Calculations on the gas-phase ion-pair formation e⁻ + CH2(SiMe3)2 → (CH3)3SiCH2Si(CH2)(CH3)2⁺ (rearranged) + H⁻ + e⁻ (parent molecule: bis(trimethylsilyl)methane) with B2GP-PLYP-D3(BJ)//ωB97X-D3(BJ) (remark: not checked against measurements) yield a thermochemical threshold energy at 0 K of 9.52 eV.
Calculations on the gas-phase dissociative ionization e⁻ + SnCl2(py) → SnCl2 + pyridine⁺ + 2 e⁻ (py: pyridine) with r²SCAN-D4//ωB97X-D3(BJ) (remark: not checked against measurements) yield a thermochemical threshold energy at 0 K of 9.85 eV.
With ωB97M-V//ωB97X-D3(BJ), we obtain for the gas-phase dissociative electron attachment e⁻ + GeH3(tBu) → GeH3 + tBu⁻ (remark: not checked against measurements) a thermochemical threshold energy at 0 K of 3.07 eV.
Calculations on the process e⁻ + C2H5Cl → CH2ClCH2⁻ + H (DEA, gas phase, product anion as loosely associated fragments) (parent molecule: chloroethane) with CCSD(T)//ωB97X-D3(BJ) (remark: not checked against measurements) yield a thermochemical threshold energy at 0 K of 1.30 eV.
With r²SCAN-D4//ωB97X-D3(BJ), we obtain for the gas-phase ion-pair formation e⁻ + AlCl2(NEt2) → AlCl(NEt2)⁺ + Cl⁻ + e⁻ (remark: not checked against measurements) a thermochemical threshold energy at 0 K of 7.93 eV.
Calculations on dissociative electron attachment to gas-phase SiBr4 yielding Br⁻ and SiBr3 with r²SCAN-D4//ωB97X-D3(BJ) (remark: not checked against measurements) yield a thermochemical threshold energy at 0 K of 0.32 eV.
Calculations on the gas-phase ion-pair formation e⁻ + SiF2(NMe2) → SiF(NMe2)⁺ + F⁻ + e⁻ with PBE0-D3(BJ)//ωB97X-D3(BJ) (remark: not checked against measurements) yield a thermochemical threshold energy at 0 K of 10.01 eV.
Calculations on the gas-phase dissociative electron attachment e⁻ + HfCp(OH)2 → Hf(OH)2 + Cp⁻ with B2GP-PLYP-D3(BJ)//ωB97X-D3(BJ) (remark: not checked against measurements) yield a thermochemical threshold energy at 0 K of 2.49 eV.
With ωB97M-V//ωB97X-D3(BJ), we obtain for the gas-phase electron–SiHClBr collision process yielding the SiHCl⁺ fragment ion, a neutral Br atom and 2 free electrons (remark: not checked against measurements) a thermochemical threshold energy at 0 K of 11.61 eV.
With CCSD(T)//ωB97X-D3(BJ), we obtain for the I⁻ + CdI⁺ ion-pair channel of gas-phase CdI2 under electron impact (remark: not checked against measurements) a thermochemical threshold energy at 0 K of 7.99 eV.
With B2GP-PLYP-D3(BJ)//ωB97X-D3(BJ), we obtain for the gas-phase dissociative electron attachment e⁻ + TeH(OEt) → TeH⁻ + OEt (remark: not checked against measurements; a structure keeps a stray imaginary mode) a thermochemical threshold energy at 0 K of 0.09 eV.
With B2GP-PLYP-D3(BJ)//ωB97X-D3(BJ), we obtain for the gas-phase dissociative ionization e⁻ + SnF4(thf) → SnF4 + THF⁺ + 2 e⁻ (thf: tetrahydrofuran) (remark: not checked against measurements) a thermochemical threshold energy at 0 K of 10.43 eV.